Simulation summary

crystal  system  method  remark  result
a-In–Ga–Zn–O with cation ratio In:Ga:Zn = 2:3:1  Ga atom (bonded to 4 O at 1.83 to 1.89 Å), melt-quench model no. 4, without defects  r²SCAN with semicore states  such values missed their lab check; a learned potential made the glass  nuclear quadrupole coupling constant C_Q of ⁷¹Ga 13.2 MHz
gallium zinc oxide (amorphous, 2 Ga per 1 Zn)  Ga atom (with a share of the trapped electrons; neighbours O at 1.86, 1.95 and 2.01 Å; nearest metal Zn at 2.42 Å; 1.7 Å from the defect) at an O vacancy with one H 2.3 Å away (charge -1; as H on metal; the missing O was bonded to 2 Ga and 1 Zn; the metals nearest to the vacant site are Zn at 1.2 Å, Ga at 1.7 Å, Ga at 2.5 Å, Ga at 3.0 Å and Ga at 3.1 Å)  r²SCAN  such values missed their lab check; a learned potential made the glass; metals trap two of the electrons  nuclear quadrupole coupling constant C_Q of ⁷¹Ga -33.2 MHz; electric-field-gradient (EFG) asymmetry η 0.29